Calculated properties

At the DFT-HSE06 level, a H(i) center in Ac3Si2S8I (C2/c) shows a (+/-) defect level above the top of the valence band of 2.48 eV and a (+/-) defect level below the bottom of the conduction band of 1.53 eV.